Computed values

Compound  Space group  Case  Functional  Remark  Result  experiment
ordered Sn₀.₅Ge₀.₅S₂  I4₁/a  2D form, 2L  PBE+D3(BJ)  -  ionization potential 5.8 eV  -
A-type yttrium(III) oxide  P3̄m1  Al_Y, substituted fraction x = 1/18  DFT (PBE)  -  lattice constant a 3.640 Å; lattice constant c 5.976 Å; mean distance from the doped site to its 7 nearest neighbours 2.395 Å; change in volume per atom -0.341 %  -
Hf₂ZrSeS₅  -  2D form  r2SCAN meta-GGA  doubtful: the cell and its end members may not have kept one structure  energy of mixing from Hf2ZrSe6 and Hf2ZrS6 as such sheets -0.040 meV/atom  -
HfSnTeSSe₂  -  2D form  PET-OMat-S (machine-learned potential)  -  formation energy -0.8 eV per atom  -
BiSbI₆  R3  2D form, thickness 1 layer  HSE06@PBE  -  calculated smallest direct gap 3.083 eV  -
Ba₂IrO₄  I4/mmm  Baᵢ⁰, 35-atom simulation cell  DFT (PBEsol)  doubtful  density of states within about 0.4 eV of the Fermi level 0.333 states/eV per atom  -
In5N4As  Imm2  -  SevenNet-l3i5 (machine-learned potential)  -  volume 18 Å³ per atom  -
Ga₆P₅As  Pmm2  As_P⁰ (site 2 of 3), 24-atom cell, μi = μi(pure element)  SevenNet-l3i5 (machine-learned potential)  -  formation energy 0.1 eV  -
brookite (titanium(IV) oxide)  -  (0 1 0) facet, 9.2 Å thick film  DFT (PBEsol)  -  ionization potential 7.9 eV  TiO2 (phase not stated): ionisation energy 7.3 eV
Al₁₂SbP₃As₈  Cm  -  DFT-LDA  doubtful: it includes the strain energy of another functional's geometry  energy of mixing from Al3PAs2 and Al3SbAs2 in the Imm2 structure 5.784 meV/atom  -
ordered Hf₀.₂Ti₀.₈N  R3̄m  -  LAK  -  density of states within about 0.4 eV of the Fermi level 0.396 states/eV per atom  -
WMoS4  -  sheet  HSEsol  -  ionization potential 6.3 eV  -